Computed values

When an ordered monolayer of the thiol C10H5F17S (R-SH → RS* + H*, R = 1H,1H,2H,2H-perfluorodecyl, H* on a surface anion) on ZrO₂(-111) (monoclinic, clean surface) (packing density 2.25 molecules/nm², 1 per supercell) is calculated with rev-vdW-DF2 (remark: not checked against measurements), the reaction energy per molecule (from the uncoated surface and the gas, negative if favourable) is -2.00 eV and the reaction energy per area (from the uncoated surface and the gas, negative if favourable) is -4.5 eV/nm².

When gas-phase negative ion formation via e⁻ + MoCl₄Br → MoCl₄ + Br⁻ is calculated with r2SCAN-D4//ωB97X-D3(BJ) (remark: not checked against measurements), the thermochemical threshold energy at 0 K is -1.82 eV.

We ran optB88-vdW//rev-vdW-DF2 on the reaction Ru(chd)(CO)2* → Ru(CO)2* + chd* on Ru(0001) (chd: 1,3-cyclohexadiene) (remark: the same calculation in rev-vdW-DF2 missed its lab check; DFT didn't follow the whole path; the saddle is mainly another motion than the bond's breaking) and found that its activation barrier from the adsorbed reactant is 1.21 eV.

When an O atom (neighbours Ga at 1.87 Å (which has 4 O), In at 2.13 Å (4 O), In at 2.16 Å (5 O); 2.76 Å from the defect) at an O vacancy (charge 0; the missing O was bonded to 1 In, 1 Ga and 2 Zn; nearest metals Ga at 1.7 Å, Zn at 1.9 Å, Zn at 2.0 Å, In at 2.9 Å and Ga at 3.2 Å) in amorphous mixed oxide of indium, gallium and zinc in the atomic proportions 4:2:3 is calculated with r2SCAN ΔSCF (remark: not checked against measurements; a learned potential made the glass), the core-level O 1s binding-energy shift (relative to its element's mean in the defect-free film) is -0.15 eV.

When the reaction cyclo[CH(SiH2)CHCHCHCH]* → (Cp)* + SiH2* on Ni/Si-terminated NiSi(111) is calculated with optB88-vdW//rev-vdW-DF2 (remark: not checked against measurements), the reaction energy (each species adsorbed separately) is -0.38 eV.

When polar orthorhombic (Pca21) HfO2 with Al on 12.5% of the cation sites and compensating vacancies on 3.12% of the O sites, with the dopants filling adjacent cation planes in turn, normal to the polar phase's a axis (stress-free, Hf28Al4O62 cell, single domain, axis 1 the long one and 3 along the polarization as counted from fluorite) is calculated with r2SCAN+rVV10 (remark: not checked against measurements), the elastic constant C11 is 285 GPa, the elastic constant C22 is 375 GPa, the elastic constant C33 is 370 GPa, the elastic constant C23 is 122 GPa, the elastic constant C13 is 78 GPa and the elastic constant C12 is 114 GPa.

We ran DFT (LDA) on TiO₂ (rutile) ((110) film strained 50% of the way to the lattice of IrO2, space group Cmm2, the ideal rutile cell's axes a ≤ b) (remark: not checked against measurements; the cell is polar, so this may be a frozen ferroelectric's response; undoped rutile TiO2 comes out much too soft) and found that its ionic polarization from formal charges is 21.1 μC/cm².

We ran ωB97M-V/SMD//B3LYP-D4 on the aqueous oxidation of the Si-H bond of SiH2F-H by HO2⁻ (3 further explicit waters, etchant at 1 mol/L, multistep oxidation) (remark: this method missed its lab check) and found that its electronic energy of the reactant complex relative to the separated reactants is -15.2 kJ/mol, its electronic energy of the first transition state relative to the separated reactants (Si-O forms) is -22.9 kJ/mol, its electronic energy of the intermediate relative to the separated reactants (adduct) is -91.8 kJ/mol and its electronic energy of the product complex relative to the separated reactants is -519.5 kJ/mol.